Calculated properties

ωB97X-D3(BJ) predicts that the transition state of the gas-phase oxidative addition Ru(PhEt) + PH3 → RuH(PhEt)(PH2) (singlet path; PhEt: ethylbenzene) has a breaking P–H bond length of 1.46 Å, a P-H Mayer bond order (breaking bond) of 0.83, a length of the developing ruthenium–phosphorus bond of 2.14 Å, a Mayer bond order between the bond-forming Ru and P atoms of 1.16, a length of the developing ruthenium–hydrogen bond of 2.22 Å and a Mayer bond order between the bond-forming Ru and H atoms of 0.14.